Calculated properties

harmonic transition-state theory on optB88-vdW//rev-vdW-DF2 predicts that the reaction Al(CH3CH(CH2)CH3)3I* + ZrI3* → Al(CH3CH(CH2)CH3)2I* + Zr(CH3CH(CH2)CH3)I3* on Al-terminated D023-ZrAl3(110) (remark: the same calculation in rev-vdW-DF2 missed its lab check on barriers; an adsorbate has partly split) has a lg(kf/s⁻¹) at 200 °C, site-normalised, unit coverages of -1.6, a lg(kf/s⁻¹) at 300 °C, site-normalised, unit coverages of 0.6 and a lg(kf/s⁻¹) at 400 °C, site-normalised, unit coverages of 2.2.
HSE06 on r²SCAN geometries gives an O atom (bonded to 3 Ga; 3.19 Å from the defect) at interstitial H (charge +1; as a hydroxyl; nearest metals Ga at 2.4 Å, Ga at 2.5 Å, Ga at 2.5 Å, Ga at 2.6 Å and In at 3.2 Å) in amorphous In-Ga oxide (In:Ga = 1:1) (remark: such values missed their lab check; a learned potential made the glass) a ¹⁷O QCC (C_Q) of 5.12 MHz.